Simulation summary

At the HSE06+rVV10 on r2SCAN+rVV10 geometries level, one W atom on free-standing monolayer 1H-WSe2 with a vacancy of one W and all its six Se neighbours (adatom at its adsorption site, supercell with 74 sheet atoms) shows an absolute HOMO level on the vacuum scale, atom side of -5.44 eV and a lowest unoccupied level relative to vacuum on the atom side of -4.36 eV.

At the HSE06+rVV10 on r2SCAN+rVV10 geometries level, isolated K atom on a suspended pristine 1T-PtS2 monolayer (adatom at its adsorption site, supercell with 48 sheet atoms) (remark: the spin state depends on the k-mesh) shows an absolute HOMO level on the vacuum scale, atom side of -3.66 eV and a lowest unoccupied level relative to vacuum on the atom side of -3.02 eV.

According to HSE06+rVV10 on r2SCAN+rVV10 geometries, Ti single atom on free-standing 1L 1H-MoS2 with an opposite-face S divacancy at minimum separation, at 4% biaxial tensile strain (adatom at its adsorption site, supercell with 79 sheet atoms) has an absolute HOMO level on the vacuum scale, atom side of -5.83 eV and a lowest unoccupied level relative to vacuum on the atom side of -4.67 eV.

According to r2SCAN+rVV10, Mn adatom on a free-standing 1T-HfSe2 monolayer containing a single top-layer Se vacancy (adsorbed from above, 47-atom sheet supercell) (remark: the spin state depends on the k-mesh) has an absolute HOMO level on the vacuum scale, atom side of -4.84 eV and a lowest unoccupied level relative to vacuum on the atom side of -4.70 eV.

According to r2SCAN+rVV10, one Na atom on free-standing monolayer 1H-MoS2 with three empty S columns about one ring (where it lands, in a periodic sheet of 75 atoms) has an absolute HOMO level on the vacuum scale, atom side of -5.27 eV and a lowest unoccupied level relative to vacuum on the atom side of -4.74 eV.

At the HSE06+rVV10 on r2SCAN+rVV10 geometries level, one Fe atom on a free-standing trigonal-prismatic (1H) WS2 monolayer lacking one S atom in the upper face and the S atom directly beneath it (adatom at its adsorption site, supercell with 79 sheet atoms) shows an absolute HOMO level on the vacuum scale, atom side of -4.85 eV and a lowest unoccupied level relative to vacuum on the atom side of -4.12 eV.

At the r2SCAN+rVV10 level, Co adatom on free-standing 1H-WS2 monolayer with a WS_3 vacancy cut from the upper face, one W removed with three of its S neighbours (adsorbed from above, 77-atom sheet supercell) shows an absolute HOMO level on the vacuum scale, atom side of -5.71 eV and a lowest unoccupied level relative to vacuum on the atom side of -5.26 eV.

According to HSE06+rVV10 on r2SCAN+rVV10 geometries, single Al atom on freestanding pristine monolayer 1H-MoS2 (adatom at its adsorption site, supercell with 81 sheet atoms) (remark: the spin state depends on the k-mesh) has an absolute HOMO level on the vacuum scale, atom side of -4.38 eV and a lowest unoccupied level relative to vacuum on the atom side of -4.08 eV.

According to HSE06+rVV10 on r2SCAN+rVV10 geometries, one Li atom on free-standing pristine monolayer GaS (where it lands, in a periodic sheet of 64 atoms) (remark: the spin state depends on the k-mesh) has an absolute HOMO level on the vacuum scale, atom side of -3.37 eV and a lowest unoccupied level relative to vacuum on the atom side of -3.10 eV.

According to r2SCAN+rVV10, single Cr atom on freestanding 1H-MoS2 monolayer with two adjacent S vacancies in the top S layer (adsorbed from above, 79-atom sheet supercell) has an absolute HOMO level on the vacuum scale, atom side of -5.41 eV and a lowest unoccupied level relative to vacuum on the atom side of -4.82 eV.

At the HSE06+rVV10 on r2SCAN+rVV10 geometries level, a single W atom on unsupported monolayer hexagonal BN with one B vacancy at 4% equibiaxial tensile strain (adatom at its adsorption site, supercell with 71 sheet atoms) shows an absolute HOMO level on the vacuum scale, atom side of -4.57 eV and a lowest unoccupied level relative to vacuum on the atom side of -1.81 eV.

At the HSE06+rVV10 on r2SCAN+rVV10 geometries level, free-standing h-BN monolayer with one B vacancy, the 3 atoms bordering it swapped for O, plus one Au adatom (adatom at its adsorption site, supercell with 71 sheet atoms) shows an absolute HOMO level on the vacuum scale, atom side of -5.33 eV and a lowest unoccupied level relative to vacuum on the atom side of -3.47 eV.